Simulation summary

gaseous GaCpMe (name: (cyclopentadienyl)(methyl)gallium) was studied in ωB97X-D3(BJ), where its ZPE correction equals 3.229 eV.

Within ωB97X-D3(BJ), gaseous Si(NSi2H6)⁻ (triplet, anion of: (disilylamido)silicon) is found to have a ZPE correction of 1.534 eV.

Within ωB97X-D3(BJ), gaseous Mo(iPrCp)H2⁺ (triplet, rearranged, cation of: dihydrido(isopropylcyclopentadienyl)molybdenum) is found to have a ZPE correction of 5.028 eV.

Within ωB97X-D3(BJ), gaseous BiCl⁻ (doublet, anion of: bismuth monochloride) is found to have a ZPE correction of 0.017 eV and a harmonic frequency of 271 cm⁻¹.

gaseous Os(OH)2⁻ (quartet, anion of: dihydroxoosmium) was studied in ωB97X-D3(BJ), where its ZPE correction equals 0.665 eV, its lowest harmonic frequency equals 152 cm⁻¹ and its maximum harmonic vibrational wavenumber equals 3844 cm⁻¹.

gaseous TaMe2⁺ (triplet, cation of: dimethyltantalum) was studied in ωB97X-D3(BJ), where its ZPE correction equals 1.858 eV.

Within ωB97X-D3(BJ), gaseous NbFCl (name: chlorofluoroniobium) is found to have a ZPE correction of 0.070 eV.

gaseous TiH2F2⁻ (doublet, anion of: difluorodihydridotitanium) was studied in ωB97X-D3(BJ), where its ZPE correction equals 0.382 eV, its lowest harmonic frequency equals 179 cm⁻¹ and its maximum harmonic vibrational wavenumber equals 1515 cm⁻¹.

gaseous RuCp(dmpd) (name: (cyclopentadienyl)(2,4-dimethylpentadienyl)ruthenium) was studied in ωB97X-D3(BJ), where its ZPE correction equals 6.761 eV.

Within ωB97X-D3(BJ), gaseous FeCpH(CO)⁻ (doublet, anion of: carbonyl(cyclopentadienyl)hydridoiron) is found to have a ZPE correction of 2.660 eV.

gaseous Co(MeCp)2⁺ (singlet, cation of: bis(methylcyclopentadienyl)cobalt) was studied in ωB97X-D3(BJ), where its ZPE correction equals 6.237 eV.

gaseous Et2S⁺ (doublet, cation of: diethyl sulfide) was studied in ωB97X-D3(BJ), where its ZPE correction equals 3.609 eV.

Within ωB97X-D3(BJ), gaseous AsF2Cl⁺ (doublet, cation of: chlorodifluoroarsine) is found to have a ZPE correction of 0.172 eV.

Within ωB97X-D3(BJ), gaseous ReO3F⁻ (doublet, anion of: fluorotrioxorhenium) is found to have a ZPE correction of 0.291 eV, a lowest harmonic frequency of 166 cm⁻¹ and a maximum harmonic vibrational wavenumber of 1009 cm⁻¹.

gaseous ZnCl2(NH3)⁻ (doublet, anion of: amminedichlorozinc) was studied in ωB97X-D3(BJ), where its ZPE correction equals 1.067 eV, its lowest harmonic frequency equals 87 cm⁻¹ and its maximum harmonic vibrational wavenumber equals 3662 cm⁻¹.

Within ωB97X-D3(BJ), gaseous MoO2F2 (name: difluorodioxomolybdenum) is found to have a ZPE correction of 0.311 eV, a lowest harmonic frequency of 190 cm⁻¹ and a maximum harmonic vibrational wavenumber of 1120 cm⁻¹.

gaseous Si(iBu)Cl3⁺ (doublet, cation of: trichloro(isobutyl)silane) was studied in ωB97X-D3(BJ), where its ZPE correction equals 3.423 eV.

Within ωB97X-D3(BJ), gaseous Ga(SiH3)2⁻ (singlet, anion of: bis(silyl)gallium) is found to have a ZPE correction of 1.269 eV.

Within ωB97X-D3(BJ), gaseous TeO(OH)2⁻ (doublet, anion of: dihydroxooxotellurium) is found to have a ZPE correction of 0.766 eV, a lowest harmonic frequency of 96 cm⁻¹ and a maximum harmonic vibrational wavenumber of 3851 cm⁻¹.

gaseous TiCl3(NC4H8) (name: trichloro(pyrrolidino)titanium) was studied in ωB97X-D3(BJ), where its ZPE correction equals 3.391 eV.

gaseous SnH(SiH3) (name: hydrido(silyl)tin) was studied in ωB97X-D3(BJ), where its ZPE correction equals 0.801 eV, its lowest harmonic frequency equals 102 cm⁻¹ and its maximum harmonic vibrational wavenumber equals 2223 cm⁻¹.

Within ωB97X-D3(BJ), gaseous GeH3Ph (name: phenylgermane) is found to have a ZPE correction of 3.131 eV.

Within ωB97X-D3(BJ), gaseous CFBr2 (name: dibromofluoromethyl radical) is found to have a ZPE correction of 0.212 eV.

Within ωB97X-D3(BJ), gaseous Mo(allyl)2⁻ (quartet, anion of: bis(allyl)molybdenum) (remark: a ground state's spin is unsure) is found to have a ZPE correction of 3.709 eV.